Computed values

Compound	System	Theory	Remark	Result
reaction Ir(EtCp)* + O* → Ir(cyclo[C(CHCH3)CHCHCHCH])* + OH* on Ir(211)	-	harmonic transition-state theory on RPBE//rev-vdW-DF2	-	log10 k_fwd (s⁻¹ per site, unit coverages) at 200 °C 3.3; log10 k_fwd (s⁻¹ per site, unit coverages) at 300 °C 5.1; log10 k_fwd (s⁻¹ per site, unit coverages) at 400 °C 6.4; log10(k_rev/s⁻¹) at 300 °C, per site at unit coverages 1.5
the reaction Al(acac)I* → AlI* + acac* on Al/Ir-terminated IrAl(110)	acac: acetylacetonate	harmonic transition-state theory on optB88-vdW//rev-vdW-DF2	the same calculation in rev-vdW-DF2 missed its lab check on barriers; DFT didn't follow the whole path	log10 of the forward rate coefficient in s⁻¹ at 200 °C -1.9; log10 of the forward rate coefficient in s⁻¹ at 300 °C 0.7; log10 of the forward rate coefficient in s⁻¹ at 400 °C 2.6; log10(k_rev/s⁻¹) at 300 °C, per site at unit coverages 9.0
the reaction CH3C(CH2)NH2* → CH3C(CH)NH2* + H* on Co(0001)	-	harmonic transition-state theory on rev-vdW-DF2	this method missed its lab check on barriers	log10 of the forward rate coefficient in s⁻¹ at 200 °C 10.1; log10 of the forward rate coefficient in s⁻¹ at 300 °C 10.6; log10 of the forward rate coefficient in s⁻¹ at 400 °C 11.0; log10(k_rev/s⁻¹) at 300 °C, per site at unit coverages 8.1; log10 of the reactive sticking coefficient at 300 °C 0.0
the reaction SiCl2N(C(CH3)(NCH3))(CH3)* → Me-amd* + SiCl2* on Co/Si-terminated CoSi(100)	Me-amd: N,N'-dimethylacetamidinate	harmonic transition-state theory on r²SCAN+rVV10//rev-vdW-DF2	the same calculation in rev-vdW-DF2 missed its lab check on barriers; the slab's lower magnetic state isn't used	log10 of the forward rate coefficient in s⁻¹ at 200 °C 6.2; log10 of the forward rate coefficient in s⁻¹ at 300 °C 7.4; log10 of the forward rate coefficient in s⁻¹ at 400 °C 8.2; log10(k_rev/s⁻¹) at 300 °C, per site at unit coverages 6.9